Computed values

| Crystal | Symmetry | System | measured | Method | Calculated band gap [eV] |
|---|---|---|---|---|---|
| hexagonal Zr4InC2Se | P-6m2, #187 | - | - | HSE | 0.0 |
| tetragonal AgNiZn2 | P4/mmm, #123 | constrained to the RhNiZn2 lattice | - | GGA-PBEsol | 0.0 |
| trigonal KTlS | P3m1, #156 | constrained to the RbTlS lattice | - | r2SCAN0 | 3.0 |
| orthorhombic RuAl7 | Pmmm, #47 | - | - | HSE12s | 0.0 |
| rhombohedral Ca2AgO6I | R3, #146 | uniaxial strain ε = +4.5% along [1-100] | - | GW (G₀W₀@HSE06) | 3.8 |
| tetragonal NbW2Ir3 | P4/mmm, #123 | - | - | vdW-DF3-opt2 | 0.0 |
| hexagonal TaZrCN | P6_3mc, #186 | - | - | HSE | 0.0 |
| tetragonal TiNb2Fe2Pd | I4mm, #107 | - | - | HSE | 0.0 |
| triclinic Cr4Mg | P-1, #2 | - | - | WC | 0.0 |
| tetragonal LaBiO2Cl2 | P4mm, #99 | - | - | SCAN | 2.9 |
| rhombohedral Pb3Ge11 | R3m, #160 | constrained to the Sn3Ge11 lattice | - | HSE | 0.0 |
| orthorhombic ordered Cd0.2Zn0.8Se0.8Te0.2 | Imm2, #44 | - | - | PBE0 | 2.2 |
| tetragonal Cs2HgS2 | I4/mmm, #139 | - | - | HSE | 3.1 |
| orthorhombic ordered In0.75Ga0.25P0.5Sb0.5 | Pmm2, #25 | - | - | HSE | 0.4 |
| trigonal beryllium selenide | P-3m1, #164 | - | BeSe (F-43m): band gap 4.2 eV | HSE06+D3 | 3.8 |
| orthorhombic ordered Ga0.6Al0.4Sb | Imm2, #44 | - | Ga0.6Al0.4Sb (alloy, F-43m): band gap 1.16 eV (300 K, cast ingot, p-type 8.6e17 to 2.8e18 cm-3, optical) | DD-RSH-CAM | 1.2 |
| triclinic AuO2F6 | P-1, #2 | at 4 GPa | - | vdW-DF-C09 | 0.3 |
| ScAlO3 | P21/m | -3% biaxial strain in the (100) plane | - | HSE | 6.7 |
| orthorhombic W3SnSe4Te4 | Pmm2, #25 | constrained to the W3VSe4Te4 lattice | - | HSE | 0.0 |
| InRhF6 | R-3 | - | - | GGA-PBEsol | 1.5 |
| rhombohedral SrIn2P2 | R-3m, #166 | constrained to the CaIn2P2 lattice | - | DFT-LDA | 0.3 |
| orthorhombic VWAgPt | Pmmm, #47 | - | - | HSE12s | 0.0 |
| tetragonal YHfAu4 | P4/mmm, #123 | - | - | HSE | 0.0 |
| rhombohedral Rb3NbSeTe3 | R3m, #160 | +2.4% (0001) biaxial strain | - | B1WC | 2.1 |